a Si dangling bond (backed by three Si) with added Cl near the interface of SiO2 on Si0.75Ge0.25(001) strained to Si, 0.8 Å into the Si0.75Ge0.25 from interface 2
functional: HISS
remark: one site in one model; the site was built around H, so may be tight; a lower structure may be missing; not checked against measurements
ΔE$_{rxn}$ for passivation at E$_{F}$ = (E$_{C}$ + E$_{V}$)/2 of Si$_{0.75}$Ge$_{0.25}$ (molecular Cl$_{2}$ reservoir, negative = exothermic): -2.14 eV
reaction energy of passivation by HCl with 1/2 H$_{2}$ released (negative if exothermic), E$_{F}$ at mid-gap of Si$_{0.75}$Ge$_{0.25}$: -1.12 eV

a C dangling bond (backed by three Si) with added Cl near the interface of SiO2 on the polar faces of 4H-SiC, 0.9 Å into the 4H-SiC from interface 2, the C face, (000-1), of 4H-SiC against SiO2
functional: HSE06
remark: one site in one model; the site was built around H, so may be tight; a lower structure may be missing; not checked against measurements
ΔE$_{rxn}$ of passivation by atom exchange with molecular Cl$_{2}$ (< 0 if exothermic, mid-gap Fermi level in 4H-SiC): 0.56 eV
HCl-based passivation reaction energy with 1/2 H$_{2}$ by-product (negative if exothermic), Fermi energy at mid-gap of 4H-SiC: 1.54 eV